Simulation summary

| Compound | Symmetry | System | Method | Remark | Specific surface energy [J m⁻²] |
|---|---|---|---|---|---|
| TaScGe(210) surface | Pnma | - | r²SCAN | - | 1.69 |
| Ba2Pt3Ag8Cd6 | R-3m | (01-11) surface | r²SCAN | - | 0.81 |
| Ba2TiO4 | P21/c | (11-1) surface | r²SCAN | - | 0.69 |
| WMgRbN3(010) surface | Cmcm | - | r2SCAN+rVV10 | - | 0.98 |
| VSe2(100) surface | Pnnm | - | r2SCAN+rVV10 | - | 0.81 |
| ThCr2Si2-type Ru2BaAs2(001) surface | - | another cut | r²SCAN | - | 0.93 |
| YRb3F6(111) surface | Ia-3 | - | r2SCAN+rVV10 | - | 0.34 |
| RbNaTlGaF6 | F-43m | (100) surface | r²SCAN | - | 0.46 |
| Mo3ON(01-15) surface | P-3m1 | - | r²SCAN | perhaps lowered by a distortion | 2.49 |
| PdOsRe3Ti5(102) surface | P4/mmm | - | r²SCAN | - | 2.89 |
| CuS2 | Pa-3 | (210) surface | r²SCAN | - | 0.43 |
| Hf2LuO4N(110) surface | Cmcm | - | r²SCAN | - | 1.12 |